{"formula": "the reaction CH3CH2I* → CH3CHI* + H* on Ir(111) precovered with 3.1 acac per nm²", "case": "1.61 nm² cell, acac: acetylacetonate", "xc": "harmonic transition-state theory on optB88-vdW//rev-vdW-DF2", "remark": "the same calculation in rev-vdW-DF2 missed its lab check on clean surfaces' barriers; the layer has a lower arrangement that the search missed; the layer rearranges into a higher form than its reference, and a lower one may exist; the search may have missed a lower arrangement of the layer", "log10 of the forward rate constant in s⁻¹ (200 °C)": -10.3, "log10 of the forward rate constant in s⁻¹ (300 °C)": -6.5, "log10 of the forward rate constant in s⁻¹ (400 °C)": -3.8, "log10 of the reaction probability per collision from the gas (300 °C, if the layer doesn't block it)": -18.8}